crystal; space group; system; functional; remark; result
BeCdHg6Se8; P-42m; neutral Hg vacancy (site 3 of 3), 32-atom cell, from the pure elements; r²SCAN; doubtful: it includes the strain energy of another functional's geometry; energy of formation 1.80 eV
TaW3S5Se3; Cm; neutral Se-on-W antisite (site 2 of 3), 24-atom cell; r2SCAN+D3(BJ); -; "average outward movement of the atoms coordinating the defect site 0.119 Å; max. displacement of host atoms 0.205 Å"
chromium oxide Cr2O3; Immm; (010) facet, 3.9 Å slab; PBEsol+U; "not the ground state; doubtful: it includes the strain energy of another functional's geometry"; surface formation energy 1.16 J/m2
Mn5Si3-type Zr5Si3; -; Au_Zr defect (8-fold site), 1 out of 20; r2SCAN+rVV10; -; mean density of states in a window of roughly ±0.4 eV centred on EF 0.522 states/eV per atom
VB2F8; C2/m; neutral Va_B defect, relative to the pure elements, supercell of 33 atoms; r2SCAN+rVV10; doubtful: it includes the strain energy of another functional's geometry; energy of formation 3.15 eV
rubidium lutetium oxide RbLuO2; P63/mmc; neutral v_O defect, relative to the pure elements, supercell of 32 atoms; r²SCAN; -; energy of formation 7.07 eV
Nb-Cr-Ga compound NbCr4Ga; F-43m; Sn_Ga defect, 1 out of 4; r2SCAN+rVV10; -; mean density of states in a window of roughly ±0.4 eV centred on EF 0.559 states/eV per atom
manganese mercury selenide MnHgSe2; R-3m; (11-20) facet, 6.7 Å slab; r²SCAN; -; "mean density of states in a window of roughly ±0.2 eV centred on EF 0.252 states/eV per atom; spin polarization ratio near the Fermi energy 74.89 %; maximum atom-resolved spin moment 3.702 Bohr magnetons"
NaCl-type HfC; -; Ga_Hf defect, 1 out of 16; r²SCAN; -; "lattice parameter a 4.633 Å; ⟨d⟩ from the doped site to its 6 NNs 2.336 Å; change in average atomic volume -0.498 %"
Mg-La-Cu-Al compound MgLaCu2Al; I-4m2; -; r2SCAN+SOC; -; mean density of states in a window of roughly ±0.2 eV centred on EF 0.763 states/eV per atom
CsIBr2; R-3m; (11-20) facet, 12.8 Å slab; r²SCAN; -; surface formation energy 0.08 J/m2
Fe-Co-Ni compound Fe3CoNi; -; thin (11-20)-oriented layer, approx. thickness 7 Å, Al instead of the outermost Fe; PBEsol; -; E_vac − EF 4.26 eV
Fe13In2Ga; Amm2; -; PBEsol; -; total magnetic moment per atom 1.88 Bohr magnetons per atom
Ti-Co compound Ti2Co7; -; thin (001)-oriented layer, with a thickness of about 12 Å; PBEsol; -; "mean density of states in a window of roughly ±0.2 eV centred on EF 1.283 states/eV per atom; spin polarization ratio near the Fermi energy -45.71 %; maximum atom-resolved spin moment 1.569 Bohr magnetons"
CdHg6SeTe4S2; Cm; -; Stillinger-Weber (force field); -; bulk modulus K 49 GPa
lead cadmium sulfide Pb4CdS5; Immm; -; HSE06; -; E_f -0.57 eV atom⁻¹
Mg-Ga compound Mg2Ga; P-62c; Sn_Mg defect (13-fold site), dopant: Sn, 2.78%; HSE06; -; mean density of states in a window of roughly ±0.4 eV centred on EF 0.291 states/eV per atom
NiCu2Zn3; P-3m1; (10-10) surface, 7.1 Å film; r2SCAN+rVV10; -; mean density of states in a window of roughly ±0.2 eV centred on EF 0.403 states/eV per atom
Ir-Ag-Cu compound IrAgCu6; P4/mmm; Mg_Ag defect, 1 out of 4; HSE06; -; mean density of states in a window of roughly ±0.4 eV centred on EF 0.300 states/eV per atom
Ru-Rh-Al compound RuRhAl2; P4/mmm; -; PET-OMat-S (machine-learned potential); -; bulk modulus K 192 GPa
U-Co-Sn compound UCoSn; P-62m; (10-10) facet, 12.0 Å slab; r²SCAN; doubtful; E_vac − EF 3.23 eV
Mg4ZrTiO8; P-1; -; MACE-MPA-0 (machine-learned potential); -; bulk modulus K 132 GPa
Ca2Ru3CoGe4; P-4m2; Fe substituting for Ru (site 1 of 3), 1 in 9; HSE06; -; substitution energy 2.21 eV
CsTlBr2; R-3m; S substituting for Br, 1 in 14; PBEsol; -; substitution energy 2.67 eV
cubic pyrochlore Ca2Ta2O7; -; H_O defect (next to 4 Ca), 1 out of 28; PBEsol; doubtful: the moment doesn't fit the electron count, so bands are partly filled on this k-mesh; "calculated maximum bandgap in the neighbourhood of the Fermi energy 2.992 eV; calculated E_gap (HOMO-LUMO) 0.000 eV"
RhAu8; I4/mmm; (100) surface, 8.6 Å film; r²SCAN; -; surface formation energy 1.15 J/m2
TaW2; P63/mmc; -; EAM (force field); -; "Hill-averaged shear modulus GH 95.91 GPa; modulus of elasticity (Hill average) 253.3 GPa; second-order elastic constant C11 380.9 GPa; second-order elastic constant C12 165.3 GPa; second-order elastic constant C13 168.3 GPa; second-order elastic constant C33 354.4 GPa"
ZrRuSb; F-43m; (110) surface, 6.6 Å film; r²SCAN; -; surface formation energy 1.50 J/m2
Sr-Ca-Zn-Sn compound Sr2CaZn3Sn4; C222; Ba_Sr defect, 1 out of 6; optPBE-vdW; doubtful: it includes the strain energy of another functional's geometry; substitution energy -0.28 eV
Fe-Co-Ga compound FeCoGa; I4mm; (100) facet, 7.1 Å slab; BEEF-vdW; -; total magnetic moment per atom 1.29 Bohr magnetons per atom
Pd-Pt-Al-In compound Pd3Pt3AlIn; C2/m; -; optB88-vdW; -; Debye temperature (elastic) 270.8 K
Nb-Pt-Cu compound NbPtCu; P-6m2; (11-20) facet, 10.8 Å slab; r²SCAN; -; "average nearest-neighbour interatomic distance 2.582 Å; slab thickness d between the centres of the outermost atoms 9.060 Å; shortest interatomic distance d_min 2.480 Å"